low-density amorphous InGaZnO4 (5.24 g/cm³), O atom (bonded to 2 Ga and 1 Zn; 3.39 Å from the defect) at interstitial H (charge -1; as a hydroxyl; nearest metals Ga at 2.6 Å, In at 2.7 Å, In at 2.7 Å, In at 2.9 Å and Zn at 3.0 Å) by HSE06 on r2SCAN geometries (remark: such values missed their lab check; a learned potential made the glass; metals trap two of the electrons, and in HSE06 such forms are almost never as stable as charge +1; includes a lasting rearrangement of the glass) -> quadrupole coupling C_Q of ¹⁷O 5.45 MHz